DFT results

When C$_9$H$_{13}$Cl$_2$CuN$_3$ in P-1, triclinic is calculated with r²SCAN+rVV10, the electron occupation of the 2p subshell per nitrogen atom is 3.6, the band center ε_2p − E$_{VBM}$ of occupied N states is -5.38 eV, the electron occupation of the 1s subshell per hydrogen atom is 0.6, the band center ε_1s − E$_{VBM}$ of occupied H states is -6.02 eV, the electron occupation of the 3d subshell per copper atom is 9.3 and the band center ε_3d − E$_{VBM}$ of occupied Cu states is -2.27 eV.